DFT results

Q: What does vdW-DF-cx give for an atomically thin sheet of ordered W₀.₅Mo₀.₅S₂ [C2/m] (1 layer thick)?
A: The cleavage energy is 0.46 J m⁻².